Formula  Space group  Case  Method  Remark  Calculated widest DOS gap near the Fermi level E_F [eV]
BaPbTi2O6  Pmm2  N substituting for O (site 4 of 4), 16.7% N  HSE  doubtful  0.308